DFT results

DFT (r2SCAN) run on IrRuTi₂ (P4/mmm, no. 123), 193Ir Mössbauer spectrum finished: Mössbauer quadrupole splitting of iridium = -1.67 mm/s, main component V_zz of the EFG tensor at Ir = -10.8 ×10²¹ V/m², quadrupole asymmetry parameter for iridium = 0.00
r2SCAN + SOC run on Mn₅Ti₃B₂ (P4/mbm, no. 127) finished: MAE/V = -0.040 MJ/m³, anisotropy energy E_ani = -0.0060 meV per magnetic atom
DFT (r2SCAN) run on La2Pd3PtAl2 (P3m1) finished: main component V_zz of the EFG tensor at Pt = 22.0 ×10²¹ V/m², quadrupole asymmetry parameter for platinum = 0.00
r2SCAN with HSE06 band edges run on RhInSr₃O₆ (R3̄c, no. 167), Fe atom occupying a Rh lattice site (Fe_Rh) finished: ZPL (h⁺ capture at q = -1) = 2.72 eV, structural relaxation energy after a defect of charge -1 captures a hole = 0.80 eV, mean phonon energy of the q → q + 1 hole-capture transition with q = -1 = 58 meV, lower limit on the Huang–Rhys factor for hole capture by a center of charge -1 = 13.7, ΔE_b (classical, nonradiative hole capture, q = -1) = 1.16 eV, emission peak energy for radiative hole capture in charge state -1 = 1.92 eV
r2SCAN+U shifted to the HSE06 gap run on CaMoSiO5 (C2/c) finished: direct absorption coefficient at 589 nm = 9.3 per μm
r2SCAN+rVV10 run on Te(101̄0) [P3₁21]/Bi₂O₃(010) [P2₁/c] interface finished: W_sep = 0.33 J m-2
r2SCAN + SOC run on Fe₃MnV₄ (P4/mmm, no. 123) finished: MAE/V = -0.14 MJ/m³, anisotropy energy E_ani = -0.011 meV per magnetic atom
r2SCAN+U run on Mn0.5Ca1.5SiO4 (Pnma), random alloy finished: ΔH_mix = 8.1 meV/atom, interaction parameter Ω = 0.151 eV per shared site, net spin magnetic moment per atom = 0.00 μ_B/atom, deviation from Vegard's law, (V − V_Vegard)/V_Vegard = -0.1 %